Calculated properties

Au3 Sn2 Sr1 [C2/m, No. 12] | r²SCAN | 46 component of the elastic stiffness tensor in Voigt notation: -3.8 GPa
Au1 Pd4 Sn3 Sr2 [P-4m2, No. 115] | r²SCAN | 44 component of the elastic stiffness tensor in Voigt notation: 10.1 GPa
Ba2 O6 Sc1 Sn1 [Fm-3m, No. 225] | r²SCAN | 44 component of the elastic stiffness tensor in Voigt notation: 50.7 GPa
Mn2Fe4Ga2C [P4/mmm] | r²SCAN | 12 component of the elastic stiffness tensor in Voigt notation: 17.8 GPa | 66 component of the elastic stiffness tensor in Voigt notation: 34.6 GPa
As4 Te3 [R-3m, No. 166] | r2SCAN+rVV10 | 44 component of the elastic stiffness tensor in Voigt notation: 23.7 GPa | 14 component of the elastic stiffness tensor in Voigt notation: -12.9 GPa
Mg2Rh5B3 [P4/mbm] | r²SCAN | 44 component of the elastic stiffness tensor in Voigt notation: 17.9 GPa
LaRh2SnSb [P4/nmm] | r²SCAN | 66 component of the elastic stiffness tensor in Voigt notation: 31.7 GPa
Cs2SbCl6 [I41/amd] | r2SCAN+rVV10 | 33 component of the elastic stiffness tensor in Voigt notation: 22.3 GPa
Au1 C2 Hf4 Sb1 [P-6m2, No. 187] | r²SCAN | 44 component of the elastic stiffness tensor in Voigt notation: 42.5 GPa
As2 Fe3 O16 [P-1, No. 2] | r2SCAN+U | 44 component of the elastic stiffness tensor in Voigt notation: 30.0 GPa | 55 component of the elastic stiffness tensor in Voigt notation: 36.7 GPa | 66 component of the elastic stiffness tensor in Voigt notation: 26.7 GPa | 14 component of the elastic stiffness tensor in Voigt notation: 4.7 GPa | 15 component of the elastic stiffness tensor in Voigt notation: 19.2 GPa | 16 component of the elastic stiffness tensor in Voigt notation: 8.3 GPa
P1 Si3 V12 [Pmmm, No. 47] | r²SCAN | 44 component of the elastic stiffness tensor in Voigt notation: 88.9 GPa | 55 component of the elastic stiffness tensor in Voigt notation: 90.0 GPa | 66 component of the elastic stiffness tensor in Voigt notation: 84.4 GPa
Nd3 Te4 [I-43d, No. 220] | r2SCAN+rVV10 | 12 component of the elastic stiffness tensor in Voigt notation: 43.2 GPa | 44 component of the elastic stiffness tensor in Voigt notation: 21.8 GPa
NbI3 [C2/c] | r2SCAN+rVV10 | 44 component of the elastic stiffness tensor in Voigt notation: 9.1 GPa | 55 component of the elastic stiffness tensor in Voigt notation: 9.1 GPa | 66 component of the elastic stiffness tensor in Voigt notation: 9.4 GPa | 15 component of the elastic stiffness tensor in Voigt notation: 0.4 GPa | 25 component of the elastic stiffness tensor in Voigt notation: -0.1 GPa | 35 component of the elastic stiffness tensor in Voigt notation: -0.2 GPa
As2 Cr1 La2 O2 Pd1 [P-4m2, No. 115] | r²SCAN | 66 component of the elastic stiffness tensor in Voigt notation: 26.0 GPa
Pt1 Rh6 Sn1 [C2/m, No. 12] | r²SCAN | 46 component of the elastic stiffness tensor in Voigt notation: 1.8 GPa
Al1 Cu1 V2 [P21/m, No. 11] | r²SCAN | 55 component of the elastic stiffness tensor in Voigt notation: 31.2 GPa | 15 component of the elastic stiffness tensor in Voigt notation: 30.9 GPa | 25 component of the elastic stiffness tensor in Voigt notation: -13.7 GPa | 35 component of the elastic stiffness tensor in Voigt notation: -0.8 GPa